Computed values

## TaCo4Ge5 (P4/mmm, no. 123)
DFT-HSE06 results
computed energy band gap: 0.00 eV

## CsSrH3 (Pm-3m)
HSE06+D3(BJ) results
computed energy band gap: 3.86 eV

## ordered GaAs0.5Sb0.5 (R3m, no. 160), -1% (10-10) biaxial strain
DFT (LDA) results
computed energy band gap: 0.00 eV
observed: unstrained GaAs0.5Sb0.5 (alloy, F-43m): band gap 0.81 eV

## BaIrPtO6 (P312, no. 149), ε_biax = +1% in the (0001) plane, all other strains zero
DFT-HSE06 results
computed energy band gap: 1.07 eV